DFT results

transition-state theory on r²SCAN+rVV10 predicts that the etch step (*O)3SiBr + HF(g) → (*O)2SiBrF + *OH (HF breaking the Si-O back bond) on α-cristobalite SiO2(101) with 4.9 single silanols per nm² (1.63 nm² cell) (remark: this method missed its lab check on barriers) has a log10 of the reaction rate per free site in s⁻¹ from the gas phase at 1 Torr and 250 °C of -6.7, a log10 of the reaction rate per free site in s⁻¹ from the gas phase at 1 Torr and 600 °C of -3.1, a log10 of the forward rate constant (s⁻¹) at 25 °C, starting from the adsorbed reactant of -13.4, a log10 of the forward rate constant (s⁻¹) at 250 °C, starting from the adsorbed reactant of -2.4 and a log10 of the forward rate constant (s⁻¹) at 600 °C, starting from the adsorbed reactant of 3.4.

transition-state theory on r²SCAN+rVV10 gives the reaction SiH2Cl2(g) → SiH2Cl* + Cl* (dissociative adsorption) at the two atoms of one dimer (bare Si and bare Si) on otherwise Br-covered Si(001)-2×1 (2.36 nm² cell) (remark: this method missed its lab check on barriers) a log10 of the reaction rate per free site in s⁻¹ from the gas at 1 Torr and 400 °C of 4.3, a log10 of the reaction rate per free site in s⁻¹ from the gas at 1 Torr and 600 °C of 3.6, a log10 of the reaction rate per free site in s⁻¹ from the gas at 1 Torr and 800 °C of 3.3, a log10 of the reaction rate per free site in s⁻¹ from the gas at 1 Torr and 1000 °C of 3.0, a base-10 logarithm of the rate constant (s⁻¹) at 400 °C, with the adsorbed state as the initial state of 11.4 and a base-10 logarithm of the rate constant (s⁻¹) at 600 °C, with the adsorbed state as the initial state of 11.6.